First-principles data

Task: estimate the LAK on r2SCAN geometries result for an O atom (bonded to 2 In, 1 Ga and 1 Zn; 3.52 Å from the defect) at interstitial H (charge -1; as H on metal; nearest metals In at 1.8 Å, Zn at 2.1 Å, In at 2.8 Å, Ga at 3.1 Å and Zn at 3.3 Å) in amorphous InGaZnO4 quenched at 270 K/ps (remark: such values missed their lab check; a learned potential made the glass; usually not the lowest form at this charge; includes a lasting rearrangement of the glass).
Answer: nuclear quadrupole coupling constant C_Q of ¹⁷O 2.48 MHz